DFT results

With rigid-ion Morse (force field), we obtain for the (100) surface of Zr2TiGeO8 (space group Imm2) (9.9 Å film) a surface formation energy of 1.77 J m⁻².
With optB88-vdW, we obtain for the (110) surface plane of tetragonal Ag4Ba3La (space group No. 123) (5.6 Å thin film) (remark: doubtful: it includes the strain energy of another functional's geometry) a surface formation energy of 0.73 J m⁻².